Calculated properties

compound	case	functional	result
clean Si(001)-2x1	reaction P (adatom) + Si (top layer) → P (top layer) + Si (adatom) (incorporation of an adatom), cell cross-section 2.36 nm² parallel to the surface	r²SCAN+rVV10	mean P–host bond length (P as an adatom) 2.28 angstrom; mean bond length ⟨d(P–host)⟩ for P in the first surface layer 2.30 angstrom
bare GaAs (001) face with the α variant of the centered 4×4 reconstruction	neutral P atom on As's site, cell cross-section 1.28 nm² parallel to the surface	r²SCAN+rVV10	mean distance from phosphorus in the sixth atomic layer to its bonded host neighbours 2.38 angstrom; mean length of the P atom's bonds to the host (in the eighth atomic layer) 2.38 Å